DFT results

| compound | symmetry | system | functional | strain energy [meV per atom] | mean biaxial stress (tension positive) [GPa] |
|---|---|---|---|---|---|
| ScInSiGeO7 | P1 | -1.2% biaxial strain in the (001) plane | SevenNet-0 (machine-learned potential) | 2.261 | -2.406 |